Computed values

formula	symmetry	case	functional	remark	result
silver	-	Rh_Ag defect, 1 in 27	PBEsol	doubtful	DOS within ~0.4 eV of E_F 0.261 states/eV per atom
MgZr₄Cu	#123	(110)-oriented surface, 8.8 Å film	PBEsol	-	calculated VBM–CBM gap 0.0 eV
Sc₃RuPt₂	#164	-	PBEsol+DMFT	-	maximum PM-phase persistent d-shell moment 0.117 μ_B; maximum equal-time d-shell moment 1.439 μ_B; m*/m_band 1.049
Al4C2SSe	I-4	Sb substituting for Se, 1 in 8	r2SCAN	-	a 5.129 angstrom; cell parameter along the c axis 9.723 angstrom; average nearest-neighbor distance at the 4-coordinate dopant site 2.581 angstrom; per-atom volume change ΔV/V_0 0.987 %
PdAuIn₄	#123	(101)-oriented surface, 14.9 Å film	HSE06	-	calculated VBM–CBM gap 0.0 eV
BaMgLaBiO₅	#44	-	TPSS	doubtful: it includes the strain energy of another functional's geometry	ΔH_f -2.5 eV atom⁻¹
Sn₂PtSe₄S₂	#12	-	rev-vdW-DF2	-	ΔH_f -0.4 eV atom⁻¹
Sc₅ZrIn₄	#123	-	r2SCAN	-	volume per atom 23 Å³/atom
La₂Pd₄AgGa₃	#115	-	PBEsol	doubtful: the k-mesh, or the interpolation on it, may be too coarse	a 4.073 angstrom; cell parameter along the c axis 11.58 angstrom
C14 NbCo₂	#194	Ta_Nb defect, 1 in 12	LDA	-	DOS within ~0.4 eV of E_F 1.629 states/eV per atom; near-E_F spin polarization -5.82 %; net spin magnetic moment per cell 9.104 μ_B; maximum local spin moment 0.565 μ_B
Ba₂Au₆SiGe	#99	-	r2SCAN	-	calculated VBM–CBM gap 0.0 eV
Si₂GeSn	#40	(100)-oriented surface, 8.0 Å film, hydrogen-capped	HSE06	-	calculated minimum direct band gap 1.592 eV